Formula & Symmetry & Case & Method & Remark & Result \\
\hline
indium arsenide (InAs) & - & Na_In defect & DD-RSH-CAM & this charge state isn't settled & nearest-neighbor Na-As distance (charge state 0) 2.73 Å; displacement of Na from the lattice site in charge state 0 0.73 Å; nearest-neighbor Na-As distance (charge state -1) 2.67 Å; displacement of Na from the lattice site in charge state -1 0.56 Å \\
monoclinic As2Se3 & - & Na_i defect & DD-RSH-CAM & this charge state isn't settled & nearest-neighbor Na-As distance (charge state -1) 2.76 Å \\
cubic BAs & F-43m & Na on B's site & HSE & - & nearest-neighbor Na-As distance (charge state +1) 2.41 Å; displacement of Na from the lattice site in charge state +1 1.33 Å; nearest-neighbor Na-As distance (charge state 0) 2.37 Å; displacement of Na from the lattice site in charge state 0 0.80 Å; nearest-neighbor Na-B distance (charge state -1) 2.33 Å; displacement of Na from the lattice site in charge state -1 1.64 Å \\